Task: estimate the r²SCAN result for an O atom (bonded to 1 In, 1 Ga and 1 Zn; 2.96 Å from the defect) at an O vacancy (charge 0; the missing O was bonded to 2 In, 1 Ga and 1 Zn; nearest metals Ga at 1.4 Å, Zn at 1.6 Å, In at 2.5 Å, In at 2.9 Å and Ga at 3.1 Å) in low-density amorphous InGaZnO4 (5.53 g/cm³) (remark: not checked against measurements; a learned potential made the glass; with the core hole its sign may differ).
Answer: initial-state O 1s binding-energy shift (relative to its element's mean in the defect-free film) -0.10 eV and initial-state O 1s binding-energy shift (relative to the same atom without the defect) 0.14 eV